Simulation summary

formula & symmetry & system & theory & remark & result \\
\hline
CoCl2(10-14) & - & reaction Co(acac)2* → Co vacancy + Co(acac)2(g) at a top Co atom (originally bonded to 5 Cl), 1.49 nm² cell & RPBE//r²SCAN+rVV10 & not checked against measurements; another spin state is close in energy; its electronic state is in doubt & desorption energy (E_des) of the etch product -1.20 eV \\
beta-Si3N4 & P63/m & As on Si's site, in its lowest form at each charge & r²SCAN & not checked against measurements & E(-1/-3) - E_VBM 4.24 eV; d(ET − EV)/dp, -1/-3 level 14 meV/GPa; pressure coefficient of EC − ε(-1/-3) 1 meV/GPa \\
reaction AlH(SH)(g) + e⁻ → Al(SH)(g) + H⁻(g) & - & - & CCSD(T)//ωB97X-D3(BJ) & not checked against measurements & 0 K thermochemical threshold energy 1.03 eV \\
hydroxylated (0001) surface of α-Al2O3 at a bridging OH coverage of 15.3 nm⁻² & - & band of the O-H stretch of weakly hydrogen-bonded OH bonded to two Al (one mode per cell) at the reacting site before the step O-HfCl3* + H2O → O-HfCl2(OH)* + HCl (earlier: HfCl4 binds at O-H and loses Cl as HCl), 1.4 nm² cell & r²SCAN+rVV10 & such values missed their lab check in r2SCAN+rVV10; rough for a hydrogen-bonded group & anharmonic frequency (Morse estimate) 3538 cm-1 \\